First-principles data

triclinic Mg11S4Se8Tl (01-1) (P1); r²SCAN (remark: may be polar); surface energy 0.65 J m-2
hexagonal AlCu3O6Sc2 (P6_322); r²SCAN; magnetization M 0.00 Bohr magnetons per atom
Co3O2(CO3) (Amm2); r2SCAN+rVV10; magnetization M 0.00 Bohr magnetons per atom
GeSiSe4 (P21), (100) surface; r2SCAN+D4; surface energy 0.11 J m-2